Calculated properties

amorphous Ga-Zn oxide (Ga:Zn = 2:1), O atom (neighbours Ga at 1.93 Å (which has 5 O), Zn at 1.97 Å (4 O), Ga at 1.98 Å (4 O), Zn at 2.08 Å (4 O); 2.44 Å from the defect) at interstitial H (charge -1; as H on metal; nearest metals Zn at 1.7 Å, Ga at 1.7 Å, Ga at 2.8 Å, Ga at 3.0 Å and Ga at 3.4 Å) by r2SCAN ΔSCF (remark: not checked against measurements; a learned potential made the glass; usually not the lowest form at this charge; without the cell's charged background, about 0.2 eV higher per unit of positive charge) -> core-level O 1s binding-energy shift (relative to its element's mean in the defect-free film) -0.15 eV
amorphous HfO2 between TiN(001) electrodes, O atom (bonded to 3 Hf at 2.04 to 2.13 Å; 2.0 Å from the defect's centre; 3.5 Å into the amorphous HfO2 from the electrode's outer plane) at interstitial H (1.6 Å into the amorphous HfO2 from the electrode's outer plane) in a stack by PBEsol ΔSCF on r2SCAN geometries (remark: atoms' shifts narrowly missed their lab check; one small model of the interface; the stack has a lower, rebuilt form; includes a wider rearrangement of the stack; atoms move off their sites; the shift's zero is unsure by a few tenths of an eV) -> core-level O 1s binding-energy shift (relative to the mean line 3 to 5.5 Å from the metal in the amorphous HfO2 without the defect) -0.28 eV, initial-state part of the O 1s shift (relative to the mean line 3 to 5.5 Å from the metal in the amorphous HfO2 without the defect) -0.27 eV, final-state (screening) part of the O 1s shift (relative to the mean line 3 to 5.5 Å from the metal in the amorphous HfO2 without the defect) -0.01 eV